1. Cd4P6ICl (space group C2): PBEsol volume 22.7 Å³/atom